Simulation summary

amorphous In-Ga oxide (In:Ga = 2:1), Ga atom (bonded to 5 O; 3.92 Å from the defect) at interstitial H (charge +1; as a hydroxyl; nearest metals In at 2.5 Å, In at 2.6 Å, Ga at 2.6 Å, In at 2.6 Å and In at 2.7 Å)
functional: HSE06 on r²SCAN geometries
remark: such values missed their lab check; a learned potential made the glass
quadrupole coupling C_Q of ⁷¹Ga: 10.4 MHz

am-Ga$_{2}$O$_{3}$, Ga atom (bonded to 5 O at 1.87 to 1.98 Å) (the higher in coupling of 2 such), defect-free, melt-quenched sample 4
functional: r²SCAN with semicore states
remark: such values missed their lab check; a learned potential made the glass; the sign means little, as η is near 1
quadrupole coupling C_Q of ⁷¹Ga: 17.0 MHz

a-In–Ga–Zn–O with cation ratio In:Ga:Zn = 1:3:2, Ga atom (bonded to 4 O at 1.82 to 1.89 Å) (the highest in coupling of 3 such), defect-free, melt-quenched sample 1
functional: r²SCAN with semicore states
remark: such values missed their lab check; a learned potential made the glass
quadrupole coupling C_Q of ⁷¹Ga: 24.4 MHz

a-In–Ga–Zn–O with cation ratio In:Ga:Zn = 1:1:4, Ga atom (bonded to 4 O at 1.82 to 1.87 Å), defect-free, melt-quenched sample 1
functional: LAK on r²SCAN geometries
remark: such values missed their lab check; a learned potential made the glass
quadrupole coupling C_Q of ⁷¹Ga: -9.4 MHz